First-principles data

With GGA-PBEsol, we obtain for Hg3Mg2Se3Te2 in R3m (-1.5% biaxial strain in the (0001) plane) a strain energy of 3.277 meV per atom and a direction-averaged in-plane stress σip (positive for tension) of -1.166 GPa.
Calculations on As2SSc3 in Immm (-2% biaxial strain in the (100) plane) with GGA-PBEsol yield a strain energy of 9.859 meV per atom and a direction-averaged in-plane stress σip (positive for tension) of -4.309 GPa.
Calculations on F6PbPd in R-3 (+1% biaxial strain in the (0001) plane) with PET-MAD-S 1.6+D3(BJ) (machine-learned potential) yield a strain energy of 0.386 meV per atom and a direction-averaged in-plane stress σip (positive for tension) of 0.392 GPa.
Calculations on Mg2O4Si in P-3m1 (+2.4% uniaxial strain along [1-100], other dimensions held) with rigid-ion Morse (force field) yield a strain energy of 2.708 meV per atom and a longitudinal stress in uniaxial tension (+) or compression (−) of 3.190 GPa.
Calculations on CMgN2 in R-3m (-2% biaxial strain in the (0001) plane) with WC yield a strain energy of 5.283 meV per atom and a direction-averaged in-plane stress σip (positive for tension) of -3.764 GPa.
With PET-OMAD-S (machine-learned potential), we obtain for CuGePS in R3m (+2.25% shear strain between [1-100] and [11-20]) a strain energy of 0.982 meV per atom and a shear stress τ of 0.798 GPa.
Calculations on Mn2CoSn in F-43m (+1.2% uniaxial strain along [111]) with MACE-MPA-0 (machine-learned potential) yield a strain energy of 1.443 meV per atom and a longitudinal stress in uniaxial tension (+) or compression (−) of 2.757 GPa.
Calculations on AlHfTi6 in P-6m2 (+1% biaxial strain in the (0001) plane) with PET-OMat-S (machine-learned potential) yield a strain energy of 1.615 meV per atom and a direction-averaged in-plane stress σip (positive for tension) of 1.493 GPa.